Calculated properties

PtPd9Au2 in P4/mmm by AM05 -> electronic density of states near the Fermi level (within about 0.4 eV) 1.541 states/eV per atom
cubic AlMgNiPt in F-43m, no. 216 by DFT-LDA -> electronic density of states near the Fermi level (within about 0.4 eV) 0.472 states/eV per atom